Compound & Symmetry & Case & Theory & Density of states within about 0.4 eV of the Fermi level [states/eV per atom] \\
\hline
CoPdO$_3$ (cobalt palladium oxide) & R-3 & neutral oxygen interstitial (O$_{i}$), calculated in a cell of 40 atoms & GGA-PBEsol & 0.636 \\
Ta$_4$WTe$_{10}$ (tantalum tungsten telluride) & Cm & neutral tellurium vacancy defect (Vac$_{Te}$) (site 2 of 10), calculated in a cell of 45 atoms & rev-vdW-DF2 & 0.536 \\